First-principles data

We ran ωB97M-V/SMD//B3LYP-D4 with no outer waters on [Ir(OH)$_3$(H$_2$O)$_3$]⁺(aq) (octahedral, doublet) and found that its lowest Ir–OH Wiberg bond index is 0.62, its Ir–OH Wiberg bond order (highest value) is 0.75, its minimum iridium–water Wiberg bond index is 0.28 and its largest Wiberg index between iridium and any aqua ligand is 0.39.